DFT (r2SCAN) run on Sr2Ag3Zn5 (space group P-4m2) finished: cell volume per atom = 21.3 Å³/atom